According to PBEsol0, Pb3Sn2CdS6 in C2/m has a volume of 24.1 A^3/atom. According to DFT-PBEsol, Mo4Cr2Nb3 in P-3m1 has a bulk elastic modulus of 239 GPa. According to optPBE-vdW, Pd5Si2 in C2/c has an E_f of -0.53 eV/atom. According to MS1, CsIBr6 in R-3 has a calculated VBM–CBM gap of 2.09 eV. At the MACE-MPA-0 (machine-learned potential) level, InSe2 in P-3m1 shows a C11 of 63.10 GPa, a C12 of 26.07 GPa, a C13 of 8.25 GPa, a C33 of 21.83 GPa and a C44 of -8.84 GPa. At the DFT (r2SCAN) level, GaPtSr in P213 shows a unit cell dimension a of 6.705 Å, a D_calc of 7.767 g/cm^3 and a mean nearest-neighbour (NN) spacing of 2.676 Å. According to DFT (r2SCAN), ZrHfB in P2/m has a volume of 16.6 A^3/atom. According to DFT (r2SCAN), TaSn2TiO6 in Fm-3m has a density of states within about 0.2 eV of the Fermi energy of 0.349 states/eV per atom. According to MS0, magnesium metatitanate in I4/m (remark: doubtful: it includes the strain energy of another functional's geometry) has an E_f of -3.04 eV/atom. Experiment gives MgTiO3 (R-3) a formation enthalpy of -1576.2 kJ/mol, or -3.2672 eV/atom. At the DFT (r2SCAN) level, Sn2Al2BaO8 in P-3 shows an average electron effective mass of 0.47 m0. At the WC level, HfPd2In in P4/mmm (+1.6% biaxial strain in the (001) plane, other dimensions held) shows a density of states within about 0.2 eV of the Fermi energy of 0.527 states/eV per atom and an average electron speed at the Fermi level of 3.961 10⁵ m/s. At the PET-OMat-S (machine-learned potential) level, Cu5W in P-62m shows a bulk elastic modulus of 159 GPa. At the DFT (r2SCAN) level, PtRuBaO6 in P-31c shows a density of states within about 0.4 eV of the Fermi energy of 0.313 states/eV per atom, a spin polarisation near the Fermi level of 81.19 %, a largest on-site spin moment of 1.514 μB and a configurational energy (P312 ordering taken as zero) of 0.005 meV/atom. At the rev-vdW-DF2 level, Hf3Nb2N5 in C2/m (remark: doubtful: it includes the strain energy of another functional's geometry) shows an E_f of -1.67 eV/atom. At the BEEF-vdW level, In2AgCuNi2 in Amm2 (remark: doubtful: it includes the strain energy of another functional's geometry) shows an E_f of 0.04 eV/atom. According to HSE06+D3(BJ), ZrTi2S3Se3 in Cm has a calculated VBM–CBM gap of 0.43 eV. At the TASK level, SnCu3In2Sb3 in Cm shows a density of states within about 0.2 eV of the Fermi energy of 0.420 states/eV per atom. According to DFT-PBEsol, Ni2FeCa4C5 in C2/m (-3% isotropic strain within the (001) plane) (remark: not the ground state) has a volume of 14.9 A^3/atom. At the DFT (LDA) level, Pd2USi2 in I4/mmm (+3.6% biaxial strain parallel to (001), zero out-of-plane strain) shows a net spin moment of 0.00 μB/atom. At the MACE-MPA-0 (machine-learned potential) level, GaAg2PdSc4 in R-3m (remark: without LO-TO splitting) shows a top zone-centre optical mode of 184 cm^-1. At the PET-OMAD-S (machine-learned potential) level, Al5ScIn2N8 in Cm shows a bulk elastic modulus of 169 GPa. According to DFT-PBEsol, CuC4N6 in P42/mnm (constrained to the MnC4N6 lattice) (remark: doubtful) has an average electron effective mass of 8.34 m0. According to DFT (r2SCAN), Sr8TiRuO12 in R-3 (remark: doubtful) has an average electron effective mass of 3.11 m0. According to SevenNet-l3i5+D3(BJ) (machine-learned potential), Sn4HfS8Se2 in C2/m (+3% isotropic strain within the (001) plane) has a strain energy per atom of 7.749 meV/atom and a mean biaxial stress (tension positive) of 1.645 GPa. At the hybrid DFT (HSE06) level, AuKSe2O8 in P-1 (remark: doubtful) shows an orientationally averaged effective hole mass (harmonic average) of 4.472 m0. At the DFT-PBEsol level, KClF6 in R-3m (remark: without LO-TO splitting) shows a top zone-centre optical mode of 618 cm^-1. According to DFT (LDA), Sb2B2P3As in P3m1 (constrained to the Al2B2P3As lattice) has a density of states within about 0.2 eV of the Fermi energy of 0.315 states/eV per atom. According to B3LYP, Al6N2P3As in P3m1 has a calculated direct band gap of 0.690 eV. According to DFT-PBEsol, FeCo2 in Cmmm (remark: not the ground state) has an E_f of 0.10 eV/atom. According to PBEsol+D3(BJ), Cs2CeI6 in P-3m1 has a volume of 41.0 A^3/atom. According to SevenNet-0 (machine-learned potential), RhCdF6 in R-3 has an E_f of -1.74 eV/atom. At the vdW-DF-cx level, BiSrBaSbO6 in F-43m shows an E_f of -2.13 eV/atom.